DFT results

1. vacant oxygen site near the boundary between (11-20)-oriented ZnO and its amorphous Al2O3 overlayer, 5.3 Å into the amorphous Al2O3 from interface 1, total charge 0, reaction: the O vacancy + H2 → 2 H on its cations: HISS (remark: one path at one site in one model; not checked against measurements) Ea (forward) 0.82 eV, ETS − EFS 2.02 eV, reaction energy ΔEr (EFS − EIS) -1.20 eV
2. wurtzite GaN (P63mc), Li on Ga's site next to interstitial F, charge -2, spin 1/2, about Cs symmetry, nucleus: Ga with 4 N at 1.88 to 1.97 Å, 1.88 Å from the atom with the most spin: r²SCAN on HSE06 geometries (remark: the isotropic part lacks core polarization; in a test radical the isotropic part was over 25% off the all-electron value) Fermi contact term for ⁶⁹Ga -102 MHz, axial hyperfine coupling constant b of ⁶⁹Ga (with A∥ = a + 2b) 2.01 MHz
3. bare Rh(111) surface, surface Rh atom (bonded to 9 Rh, and to O of the adsorbate; level with the adsorbate-free surface's top heavy atom; one of 3 alike) beside the adsorbed product of the step H2O → OH* + H* (H2O dissociates at a bond to H), coverage 1.01 × 10¹⁴ cm⁻²: RPBE ΔSCF on r²SCAN+rVV10 geometries (remark: the product may have lower forms) BE(Rh 3d5/2) relative to the Fermi edge with single-line experimental calibration 306.92 eV, Rh 3d5/2 binding energy shift relative to the substrate peak -0.30 eV
4. WC (P-6m2), Cd migration by the vacancy mechanism, on W's site, paired with a vacancy of W: optB86b-vdW on r²SCAN geometries (remark: the same calculation in r2SCAN missed its lab check) activation energy of diffusion at a fixed vacancy concentration 3.17 eV
5. α-cristobalite SiO2(101) with 4.9 single silanols per nm², band of the O-H stretch of OH bonded to Hf (one mode per cell) at the reacting site after the step Hf-O-H* + GaMe3 → Hf-O-GaMe2* + CH4 (earlier: HfCl4 binds at O-H and loses Cl as HCl, then H2O replaces the grafted group's Cl with OH, releasing HCl (three times)), 1.6 nm² cell: rev-vdW-DF2 (remark: such values missed their lab check in r2SCAN+rVV10; the product may have lower forms) harmonic vibrational frequency 3730 cm⁻¹
6. corundum-type Ga2O3, interstitial Cu atom, +1 charge state, excluding phonon scattering by free carriers, isotropic average: r²SCAN + T-matrix and Boltzmann transport (remark: this method missed its lab check on dopants that give free carriers; the defect's scattering is probably a little low; rough, as an atom is too loosely held to be harmonic) lattice contribution to the thermal conductivity at 300 K with 1 × 10¹⁷ defects per cm³ 16.3 W/m·K, lattice component of the thermal conductivity at 300 K with 1 × 10¹⁸ defects per cm³ 16.3 W/m·K, lattice thermal conductivity κl (300 K, 1e19 defects/cm³) 15.9 W/m·K, kph (300 K, defect conc. 1e20 cm⁻³) 13.5 W/m·K, lattice thermal conductivity κL (300 K, 1e21 defects/cm³) 7.67 W/m·K
7. ZnInGaO4 (R3m, no. 160), interstitial B atom, modeled as ordered, charge state q = +3: PBEsol B self-force constant along the softest principal axis 12.7 eV/Å², on-site force constant of B along the intermediate principal axis 42.3 eV/Å², on-site spring constant k_max of boron in the direction of greatest stiffness 45.8 eV/Å²
8. TiC (Fm-3m), Rh on Ti's site: r²SCAN (remark: not checked against measurements) solution energy of Rh relative to bulk Rh and bulk Ti 3.86 eV
9. Si3N4 (P31c, no. 159), α-Si3N4 prototype, [0001] shear on (11-20), all other stresses held at zero: PBEsol (remark: not checked against measurements; the indices depend on the axes' setting, which may be turned 180° about c from the usual one) critical engineering shear strain at the stress peak 28 %
10. non-crystalline In–Ga–Zn oxide with [In]:[Ga]:[Zn] = 3:1:2, In atom (bonded to 5 O; 3.41 Å from the defect) at an O vacancy with one H 2.8 Å away (charge -1; as H on metal; the missing O was bonded to 1 In, 1 Ga and 2 Zn; the metals nearest to the vacant site are Ga at 1.5 Å, In at 1.8 Å, Zn at 2.7 Å, Zn at 2.9 Å and Zn at 3.0 Å): r²SCAN (remark: not checked against measurements; a learned potential made the glass; it may ionize in a larger cell; metals trap two of the electrons, and in HSE06 such forms are almost never as stable as charge +1; without the cell's charged background, about 0.2 eV higher per unit of positive charge; with the core hole its sign may differ) initial-state In 1s core-level binding energy shift relative to the In average in the defect-free film 0.28 eV, initial-state contribution to the In 1s binding energy shift, referenced to the same atom with no defect present -0.08 eV
11. atomic I on CO-precovered Ir(111) (7.8 CO/nm²), cell cross-section 1.03 nm^2: rev-vdW-DF2 (remark: this method missed its lab check on clean surfaces; the layer rearranges into a higher form than its reference, and a lower one may exist) adsorption energy E_ads (negative = bound) -2.72 eV, change in adsorption energy relative to the clean surface (positive = weaker binding) 0.41 eV
12. α-Al2O3 (R-3c), Au on Al's site, net spin 1 μB at charge +1 and 2 μB at charge 0: r²SCAN total mass-weighted distortion ΔQ (+1/0) 1.82 amu^½ Å, max. atomic displacement, +1/0 0.12 Å
13. clean bixbyite Y2O3(111) surface, etch step *YCl + HCl(g) → *YCl-Cl + H (on 1 O) (HCl splitting its H-Cl bond; once the site has reacted with 1 HCl), supercell cross-section 1.94 nm²: r²SCAN+rVV10 (remark: charges from the smooth valence density) net Bader charge on the atoms originating from the gas, with the products adsorbed -0.12 e
14. HfSi2 (Cmcm), C49 structure, axes c < a < b, in tension along [010], other stresses relaxed: r²SCAN ε_trans (⊥ load, ⊥ [100]) at ε_axial = +1% -0.2 %, ε_trans (⊥ load, ⊥ [100]) at ε_axial = +2.5% -0.4 %, ε_trans (⊥ load, ⊥ [100]) at ε_axial = +5% -0.8 %, ε_trans (⊥ load, ⊥ [100]) at ε_axial = +7.5% -1.2 %, ε_trans (⊥ load, ⊥ [100]) at ε_axial = +10% -1.7 %, ε_trans (⊥ load, ⊥ [100]) at ε_axial = +12.5% -2.3 %
15. CuCp adsorbed on Al/Cu-terminated θ-CuAl2(101): r²SCAN+rVV10//rev-vdW-DF2 (remark: the same calculation in rev-vdW-DF2 missed its lab check) formation energy (reference species: Cu(s), CH4(g), H2(g)) 5.60 eV
16. V_O in a-In-Ga-Zn-O (In:Ga:Zn = 5:1:6), electron chemical potential at the CBM, 26 sampled sites that can bind excess electrons: HISS (remark: a learned potential made the glass; not checked against measurements) percentage of sites with q = 0 as the lowest-energy charge state 65 %, percentage of sites with q = +2 as the lowest-energy charge state 35 %